Calculated properties

According to PET-OMat-S (machine-learned potential), FeNb3Ti2 (space group R-3m, #166) has a shear modulus (Hill average) of 59.76 GPa, a Young's modulus (Hill average) of 159.2 GPa, an elastic constant C11 of 230.1 GPa, an elastic constant C12 of 110.4 GPa, an elastic constant C13 of 127.4 GPa and an elastic constant C33 of 234.8 GPa.
At the PBEsol level, Hg3MgTe5Zn (space group R3m, #160) shows a shear modulus (Hill average) of 14.42 GPa, a Young's modulus (Hill average) of 38.79 GPa, an elastic constant C11 of 64.02 GPa, an elastic constant C12 of 31.36 GPa, an elastic constant C13 of 28.38 GPa and an elastic constant C33 of 71.33 GPa.
At the MACE-MPA-0 (machine-learned potential) level, Mo2Rh5W (space group Amm2, #38) shows a shear modulus (Hill average) of 137.5 GPa, a Young's modulus (Hill average) of 356.4 GPa, a highest zone-centre vibration of the computed cell of 220.4 cm⁻¹, an energy of mixing from Mo3Rh5 and W3Rh5 in the Amm2 structure of -2.940 meV/atom, a Poisson's ratio (Hill average) of 0.296 and a longitudinal speed of sound in a polycrystal of 6.112 km/s.
According to PET-OMAD-S (machine-learned potential), BaFMgP (space group P4/nmm, #129) has a shear modulus (Hill average) of 28.11 GPa, a Young's modulus (Hill average) of 70.49 GPa, an elastic constant C11 of 101.2 GPa, an elastic constant C12 of 18.31 GPa, an elastic constant C13 of 32.56 GPa and an elastic constant C33 of 64.41 GPa.